Compound & Space group & Theory & m$_{e}$* (DOS) [m_e] & Effective conduction band density of states (300 K) [cm⁻³] & Energy separation between the two lowest conduction bands [eV] & m$_{h}$* [m_e] & Valence band DOS mass [m_e] & N$_{V}$ (300 K) [cm⁻³] \\
\hline
LiTbO$_{2}$ & Pnma & r²SCAN & 1.3 & 3.6e+19 & 0.00 & 4.0 & 12 & 9.9e+20 \\
ScInW2O8 & P-3m1 & r²SCAN+U & 2.9 & 1.2e+20 & 0.00 & 5.1 & 12 & 1.1e+21 \\